hydroxylated monoclinic HfO2(-111), with 2.3 terminal OH and 2.3 bridging OH per nm², surface Hf atom (bonded to 6 O, and to Cl of the adsorbate; 1.6 Å below the adsorbate-free surface's top heavy atom; one of 2 alike) beside intact adsorbed TaCl5, coverage 0.76 per nm²
functional: HSE06 ΔSCF on r²SCAN+rVV10 geometries
remark: its lab check passed, but had no case like this; a bond of the surface opens; less sure for a transition metal in a compound
binding energy offset of the hafnium 4f7/2 photoemission peak from the substrate's own peak: 0.23 eV